Computed values

We ran PBE0-D3(BJ) on r²SCAN+rVV10 geometries on the reaction Si-O + CH3OH → Si-OCH3 + H-O of one molecule with one Si-O bond in borophosphosilicate glass (BPSG) with 3 B and 2 P atoms per 14 Si atoms (Si$_{28}$B$_6$P$_4$O$_{75}$ cell) (at one 1.64 Å bond selected for low product energy, attacked Si coordinated by 4 O, leaving O by 1 P and 1 Si, Si–O–P angle 137°) (remark: the glass is a bond-switching model) and found that its calculated supercell bandgap at the Γ point prior to insertion of the molecule is 7.63 eV, its calculated E$_g$(Γ) of the cell in the reactant complex is 7.17 eV, its calculated transition-state band gap at Γ is 7.46 eV and its calculated band gap E$_g$ of the simulation cell (Γ point, product) is 7.62 eV. When the reaction Si-N + H2 → Si-H + H-N of one molecule with one Si-N bond in Hf$_2$Si$_2$O$_5$N$_2$ (amorphous) (single bond of length 1.71 Å chosen for a low saddle-point energy, nearest neighbours 2 O and 2 N for the attacked Si, 1 Si and 3 Hf for the leaving N, angles to the bond at the latter 84°, 123° and 134°) is calculated with PBE0-D3(BJ) on r²SCAN+rVV10 geometries (remark: a learned potential made the glass; the attacked bond doesn't fully break), the calculated band gap E$_g$ of the simulation cell (Γ point, product) is 4.78 eV. When the reaction Al-O + HF → Al-F + H-O of one molecule with one Al-O bond in amorphous MgAl2O4 (at one 1.75 Å bond picked for a low product, with the attacked Al bonded to 4 O, and the leaving O to 2 Al and 1 Mg at angles of 96° and 132° to the bond) is calculated with PBE0-D3(BJ) on r²SCAN+rVV10 geometries (remark: a learned potential made the glass; the molecule falls apart with no barrier; the attacked bond doesn't fully break), the calculated band gap E$_g$ of the simulation cell (Γ point, product) is 6.24 eV. When the reaction Ta-N + HBr → Ta-Br + H-N of one molecule with one Ta-N bond in Ta$_3$N$_5$ (amorphous) (one site chosen for a low-lying TS, d(Ta–N) = 1.93 Å, ∠Ta–N–Ta = 145°, 6 N on the attacked Ta, 2 Ta on the leaving N) is calculated with PBE0-D3(BJ) on r²SCAN+rVV10 geometries (remark: a learned potential made the glass), the calculated supercell bandgap at the Γ point prior to insertion of the molecule is 3.08 eV.